ordered InP0.75As0.25 [R3m], (11-20) surface plane, 4.2 Å slab | HSE12 | electron affinity 3.26 eV
silver indium diselenide [P3m1], (11-20) surface plane, 8.6 Å slab | DFT-PBEsol | electron affinity 4.70 eV